{"formula": "TiF4* + AlCl3* ⟶ AlCl3F* + TiF3* step at the Al-terminated γ-TiAl (110) slab", "xc": "harmonic transition-state theory on r2SCAN+rVV10//rev-vdW-DF2", "remark": "the same calculation in rev-vdW-DF2 missed its lab check on barriers; the slab's lower magnetic state isn't used", "log10 of the forward rate constant in s⁻¹ at 200 °C, per site at unit coverages": 3.0, "log10 of the forward rate constant in s⁻¹ at 300 °C, per site at unit coverages": 4.7, "log10 of the forward rate constant in s⁻¹ at 400 °C, per site at unit coverages": 5.9}
{"formula": "the gas-phase dissociative electron attachment e⁻ + ReO(OMe) → ReO⁻ + OCH3", "xc": "B2GP-PLYP-D3(BJ)//ωB97X-D3(BJ)", "remark": "not checked against measurements", "0 K thermochemical threshold energy [eV]": 3.30}
{"formula": "wurtzite-type Al0.75Sc0.25N with gallium substituted on 8.33% of the cation sites", "case": "(0001)-oriented film at +2% biaxial strain, single Al32Sc12Ga4N48 special quasirandom structure", "xc": "LDA", "remark": "the same calculation in HSE06 missed its lab check", "calculated VBM–CBM gap (counting any defect levels) [eV]": 2.97}
{"formula": "gas-phase dissociative electron attachment e⁻ + Hdmamp → (CH3)2NCH2C(CH3)2⁻ + OH", "case": "parent molecule: 1-dimethylamino-2-methyl-2-propanol", "xc": "ωB97M-V//ωB97X-D3(BJ)", "remark": "not checked against measurements", "0 K thermochemical threshold energy [eV]": 3.93}
{"formula": "BCl3/monolayer MoS2, freestanding", "case": "coverage 0.72 × 10¹⁴ cm⁻², molecular state", "xc": "RPA+rSE@PBEsol//r2SCAN+rVV10", "remark": "not checked against measurements", "Ead (negative values indicate attraction to the surface) [eV]": -0.35}
{"formula": "dissociation of adsorbed Mo(NH3)(CO) into adsorbed Mo(NH2)(CO) and H on Mo/N-terminated β-Mo2N(001)", "xc": "r2SCAN+rVV10//rev-vdW-DF2", "remark": "this method puts whole depositions too far uphill", "reaction energy at infinite separation of the adsorbed species [eV]": -0.82}
{"formula": "Si(111) with a full layer of H, one on each top Si atom", "case": "etch step (*Si)3SiH + H2O(g) → (*Si)2SiH(OH) + *SiH (H2O breaking the Si-Si back bond), lateral cell area of 1.15 nm²", "xc": "RPBE//r2SCAN+rVV10", "remark": "r2SCAN+rVV10 missed its lab check on barriers", "reaction barrier with respect to the adsorbed reactant [eV]": 2.00, "apparent activation barrier relative to the separated reactants [eV]": 2.09, "reverse reaction barrier [eV]": 1.45, "overall activation barrier (maximum energy increase from any state to a subsequent one) [eV]": 2.09}
{"formula": "hydroxyl-terminated bixbyite In2O3(111) with 3.4 bridging OH groups per square nanometer", "case": "C atom (in C9H24HfN3; bonded to 3 H and C; one of 3 alike) of the adsorbed product of the step O-H* + Hf(NEtMe)4 → O-Hf(NEtMe)3* + HNEtMe, coverage = 0.56/nm2", "xc": "r2SCAN+rVV10", "remark": "the product may have lower forms", "bonded C–H distance [angstrom]": 1.09, "bond length d(C-C) [angstrom]": 1.52, "z − z(top heavy atom of the adsorbate-free surface) [angstrom]": 2.0}
{"formula": "bare (110)-oriented molybdenum surface", "case": "intact adsorbed SiMe3(NMe2), coverage = 0.89/nm2", "xc": "r2SCAN on r2SCAN+rVV10 geometries", "remark": "at best metastable, as a reacted form is lower", "work function Φ of the adsorbate/substrate system [eV]": 3.24}
{"formula": "the reaction Al(CH3)2Cl* + TiF4* → Al(CH3)2ClF* + TiF3* on Al-terminated Al3Ti(110)", "xc": "harmonic transition-state theory on r2SCAN+rVV10//rev-vdW-DF2", "remark": "the same calculation in rev-vdW-DF2 missed its lab check on barriers; may include the slab's own magnetism; only an estimate, as no saddle converged", "log₁₀(k_−1/s⁻¹), reverse step, per site with θ = 1 for each reacting adsorbate, T = 300 °C": 3.7}
{"formula": "Hf-doped wurtzite Al0.75Sc0.25N with Hf on 12.5% of cation sites and charge-compensating vacancies on 4.17% of cation sites", "case": "stress-free, Al28Sc12Hf6N48 SQS supercell, one configuration, monodomain", "xc": "PBEsol", "remark": "the same calculation in r2SCAN+rVV10 missed its lab check", "d33 piezoelectric coefficient [pm/V]": 42.1, "d31 piezoelectric coefficient [pm/V]": -14.0, "d15 piezoelectric coefficient [pm/V]": -1.5, "effective thin-film piezoelectric constant d33,f, clamped in plane, along c [pm/V]": 20.75}
{"formula": "wurtzite-type GaN with scandium substituted on 33.3% of the cation sites", "case": "no applied stress, one SQS realization with cell contents Ga32Sc16N48", "xc": "r2SCAN+rVV10", "remark": "the same calculation in HSE06 missed its lab check", "calculated VBM–CBM gap (counting any defect levels) [eV]": 2.93}
{"formula": "the second transition state in the aqueous cleavage of the Si-C bond of Si(OH)F2-CH3 (a cluster model of a low-k organosilicate) by OH⁻", "case": "3 further explicit waters, etchant at 1 mol/L, associative path; at this point: Si-C breaks and 2 H transfers", "xc": "ωB97M-V/SMD//B3LYP-D4", "Si(central)–C(leaving) Wiberg index": 0.24, "net atomic charge of the silicon centre from intrinsic atomic orbitals [e]": 1.96, "leaving-carbon IAO charge [e]": -0.98}
{"formula": "bare RuAl(110)", "case": "O atom (bonded to S, and to Ru of the surface) of intact adsorbed SOCl2, coverage 1.00 per nm²", "xc": "r2SCAN ΔSCF on r2SCAN+rVV10 geometries", "remark": "not checked against measurements; partly dissociated, with a bond stretched by over 18%; at best metastable, as a reacted form is lower", "O 1s XPS chemical shift referenced to O bonded to S in the free SOCl2 molecule after addition of the adsorbate-free surface's work function [eV]": -3.54, "O 1s binding-energy shift excluding final-state relaxation, relative to O bound to S in gaseous SOCl2 and aligned to the vacuum level by adding the adsorbate-free work function [eV]": -0.26, "final-state effect on the O 1s core-electron binding energy shift from O bonded to S in gaseous SOCl2, with energy scales aligned by adding the adsorbate-free surface's work function [eV]": -3.28}
{"formula": "hydroxylated MgO(111), with 13.1 bridging OH per nm²", "xc": "PBEsol ΔSCF on r2SCAN+rVV10 geometries", "remark": "its calibration, in a metal, may not carry over", "Mg 2p3/2 core-level binding energy of an interior atom about 3 Å below the surface (relative to vacuum, calibrated against one experimental peak) [eV]": 51.35}
{"formula": "CH2C(NH)NH2 adsorbed on Ni/Si-terminated NiSi(111)", "xc": "r2SCAN+rVV10//rev-vdW-DF2", "remark": "the same calculation in rev-vdW-DF2 missed its lab check", "formation energy w.r.t. CH4(g) + NH3(g) + H2(g) [eV]": 1.20}
{"formula": "Si–N scission of a water-solvated silicon nitride cluster (Si(NH2)2(OH)-NHSiH3) by HF in combination with the H3O⁺ cation", "case": "extra explicit H2O: 3, etchant: 1 mol/L, preassociated, mechanism: associative", "xc": "r2SCAN-D4/SMD//B3LYP-D4", "remark": "this method missed its lab check; in ωB97M-V/SMD it lies below a neighboring minimum, so is no barrier from that side", "G(TS2, 2 H transfers) − G(separated reactants) at 25 °C [kJ/mol]": -66.1}
{"formula": "a-InGaZnO4 (low density, 5.53 g/cc)", "case": "O atom (bonded to 1 In and 2 Ga; 3.98 Å from the defect) at an O vacancy (charge +2; the missing O was bonded to 2 In and 1 Ga; nearest metals In at 2.2 Å, Ga at 2.3 Å, In at 2.4 Å, In at 3.3 Å and Ga at 3.6 Å)", "xc": "HSE06 on r2SCAN geometries", "remark": "such values missed their lab check; a learned potential made the glass", "NQCC C_Q for ¹⁷O [MHz]": -4.78}
{"formula": "gas-phase reaction BH2N(C(CH3)(NCH(CH3)2))(CH(CH3)2) → BH2N(C(CH3)(NCHCH3))(CH(CH3)2) + CH3", "xc": "RPBE//PBE0-D3(BJ)", "remark": "not checked against measurements", "enthalpy of reaction at 298 K [kJ/mol]": 262.0}
{"formula": "β-Si3N4(0001) (NH2: 6.0 nm⁻², NH: 6.0 nm⁻²)", "case": "band of the symmetric N-H stretch of weakly hydrogen-bonded NH2 bonded to Si (5 modes per cell) at the reacting site before the step N-H* + Hf(NEtMe)4 → N-Hf(NEtMe)3* + HNEtMe, lateral cell size 1.5 nm²", "xc": "r2SCAN+rVV10", "remark": "such values missed their lab check in r2SCAN+rVV10; rough for a hydrogen-bonded group", "anharmonic frequency (Morse estimate) [1/cm]": 3339}
{"formula": "elementary step SiH2* → SiH* + H* on the Si-terminated (011) surface of IrSi (axes b < a < c)", "xc": "rev-vdW-DF2", "remark": "this method missed its lab check; no saddle, as the path falls straight to the products", "peak energy of the proposed reaction pathway with respect to the adsorbed reactant [eV]": 0.44}
{"formula": "HCl on the unhydroxylated, clean rutile SnO2(110) slab", "case": "coverage 0.78 per nm², reacted: split into Cl (on Sn) and H (on O), 1 Cl-H bond opened", "xc": "r2SCAN+rVV10", "shortest adsorbate–surface Cl–Sn distance [angstrom]": 2.40, "shortest adsorbate–surface H–O distance [angstrom]": 0.98, "d_min(H···Cl) for O-H···Cl hydrogen bonds donated by the surface [angstrom]": 2.35}
{"formula": "hydroxylated (-111) surface of monoclinic HfO2 with terminal and bridging OH coverages of 2.3 and 2.3 nm⁻², respectively", "case": "tetrakis(dimethylamido)hafnium adsorbed, lateral cell area: 1.31 nm²", "xc": "HSE06-D3(BJ)//r2SCAN+rVV10", "remark": "not checked against measurements", "molecular ΔE_ads (negative for binding) [eV]": -3.15}
{"formula": "zinc iodide (ZnI2)", "sg": "No. 142", "xc": "RPBE//rev-vdW-DF2", "remark": "not checked against measurements", "harmonic formation free energy at 200 °C relative to solid Zn and gaseous I2 at 1 bar [eV atom⁻¹]": -0.373, "harmonic formation free energy at 300 °C relative to solid Zn and gaseous I2 at 1 bar [eV atom⁻¹]": -0.322, "harmonic formation free energy at 400 °C relative to solid Zn and gaseous I2 at 1 bar [eV atom⁻¹]": -0.272}
{"formula": "iridium thermal ALD on Ir(111), precursor Ir(CH2CHCH2)3, second reactant CH3CH2I, third reactant H2", "case": "doses: 10 Pa for 2 s then 100 Pa for 10 s then 100 Pa for 10 s, with 5 s purges", "xc": "a mean-field microkinetic model on r2SCAN+rVV10//rev-vdW-DF2 (worse than guessing on published processes)", "remark": "this model missed its lab check; the precursor already loosens a ligand as it lands; the model has no sink for the precursor's carbon, so any that stays limits growth; no sign that the precursor is stable", "upper temperature limit of the ALD window (scanned from 50 to 400 °C) [°C]": 300}
{"formula": "[SrF(OH)(H2O)6] in water", "case": "distorted dodecahedral, singlet", "xc": "B3LYP-D4/C-PCM with no outer waters", "r(Sr–F) [angstrom]": 2.510, "bond distance between strontium and the hydroxyl oxygen [angstrom]": 2.471, "shortest Sr–O(water) distance [angstrom]": 2.610, "longest Sr–OH2 bond length [angstrom]": 2.771}
{"formula": "ion-pair process e⁻ + RhBr(CO)3 → [RhBr(CO)2]⁻ + [CO]⁺ + e⁻ (gas phase)", "xc": "PBE0-D3(BJ)//ωB97X-D3(BJ)", "remark": "not checked against measurements", "0 K thermochemical threshold energy [eV]": 13.11}
{"formula": "RuCp2 adsorbed on α-cristobalite SiO2(101) with 2.4 OSiMe3 and 2.4 OH per nm²", "case": "coverage 0.61 × 10¹⁴ cm⁻², molecular state", "xc": "r2SCAN+rVV10", "remark": "not checked against measurements; one of several forms of this termination", "Ead (negative values indicate attraction to the surface) [eV]": -0.49}
{"formula": "single Sr adatom on suspended graphene containing a H-passivated divacancy, one H on each of its 4 edge atoms", "case": "at the top of the penetration barrier", "xc": "r2SCAN+rVV10", "d⊥ from the sheet mid-plane [angstrom]": 0.00, "net Bader charge of Sr [e]": 1.53, "shortest strontium–hydrogen distance [angstrom]": 2.33, "shortest strontium–carbon distance [angstrom]": 2.43, "E_def of the sheet [eV]": 3.99}
{"formula": "the gas-phase dissociative ionization e⁻ + GaMePh → GaPh + CH3⁺ + 2 e⁻", "xc": "ωB97M-V//ωB97X-D3(BJ)", "remark": "not checked against measurements", "0 K thermochemical threshold energy [eV]": 11.10}
{"formula": "antipolar orthorhombic (Pbca) ZrO2 with Sc on 6.25% of the cation sites and compensating vacancies on 1.56% of the O sites", "case": "clamped to the polar phase's (001) plane at +1% biaxial strain, in its own lowest orientation, one quasi-random Zr30Sc2O63 cell", "xc": "r2SCAN+rVV10", "remark": "not checked against measurements", "shortest edge length of the pseudo-cubic unit cell [angstrom]": 4.999, "intermediate-length cell edge in the pseudocubic setting [angstrom]": 5.111, "pseudocubic long-axis length [angstrom]": 5.313}
{"formula": "Si-O bond breaking by aqueous HF etchant in a Si(OH)3-OB(OH)2 cluster model of BSG (borosilicate glass)", "case": "with 3 extra explicit water molecules and 1 M etchant, via an associative route", "xc": "r2SCAN-D4/SMD//B3LYP-D4", "remark": "this method missed its lab check; the change with temperature is unreliable", "log10 of the reaction rate per bond in 1/s from the Eyring equation at 80 °C with 1 M etchant": 3.2}